First-principles data

reaction Ni(acac)2* → Ni(acac)* + acac* on Si-terminated NiSi2(111), acac: acetylacetonate by optB88-vdW//rev-vdW-DF2 (remark: the same calculation in rev-vdW-DF2 missed its lab check; no saddle, and the path may rise further) → energy of the proposed path's top above the adsorbed reactant 0.14 eV, energy of the proposed path's top relative to the gas-phase reactant -1.83 eV
reaction Al(EtCp)Cl* → AlCl* + (EtCp)* on Al-terminated RuAl(100) by rev-vdW-DF2 (remark: this method missed its lab check; no saddle, and the path may rise further) → energy of the proposed path's top above the adsorbed reactant 0.28 eV
I atom transfer from adsorbed AlI<sub>3</sub> to the Al-terminated θ-CuAl<sub>2</sub>(001) surface, leaving AlI<sub>2</sub>* by optB88-vdW//rev-vdW-DF2 (remark: the same calculation in rev-vdW-DF2 missed its lab check; an earlier saddle may be higher; no saddle was found on the path) → energy of the proposed path's top above the adsorbed reactant 0.13 eV, energy of the proposed path's top relative to the gas-phase reactant -2.14 eV
Mo(NH<sub>3</sub>)Br<sub>4</sub>* → MoBr<sub>4</sub>* + NH<sub>3</sub>* on the Mo/N-terminated β-Mo<sub>2</sub>N(001) surface by r2SCAN+rVV10//rev-vdW-DF2 (remark: the same calculation in rev-vdW-DF2 missed its lab check; may include the slab's own magnetism; no saddle was found on the path) → energy of the proposed path's top above the adsorbed reactant 1.25 eV
AlH<sub>3</sub>Cl(ads) → AlH<sub>3</sub>(ads) + Cl(ads) on NiAl(110) with mixed Al/Ni termination by r2SCAN+rVV10//rev-vdW-DF2 (remark: the same calculation in rev-vdW-DF2 missed its lab check; no saddle was found on the path; the top lies below the separated reactants or products) → energy of the proposed path's top above the adsorbed reactant 0.55 eV
CoH(PF<sub>3</sub>)<sub>4</sub>(ads) → Co(PF<sub>3</sub>)<sub>4</sub>(ads) + H(ads) on CoSi(100) with mixed Co/Si termination by RPBE//rev-vdW-DF2 (remark: no saddle was found on the path; the reactant is unbound in this method, so this means little) → energy of the proposed path's top above the adsorbed reactant 0.27 eV
surface reaction Al(C<sub>2</sub>H<sub>5</sub>)F<sub>2</sub>_ads → AlF<sub>2</sub>_ads + C<sub>2</sub>H<sub>5</sub>_ads at the Al/Co-terminated (110) surface of CoAl by optB88-vdW//rev-vdW-DF2 (remark: the same calculation in rev-vdW-DF2 missed its lab check; an earlier saddle may be higher; no saddle was found on the path) → energy of the proposed path's top above the adsorbed reactant 0.31 eV, energy of the proposed path's top relative to the gas-phase reactant -1.54 eV
splitting of Rh(CH<sub>2</sub>CHCH<sub>2</sub>)(CO)* into co-products Rh(CO)* and CH<sub>2</sub>CHCH<sub>2</sub>* on the (211) face of rhodium by RPBE//rev-vdW-DF2 (remark: no saddle, and the path may rise further; the top lies below the separated reactants or products) → energy of the proposed path's top above the adsorbed reactant -0.03 eV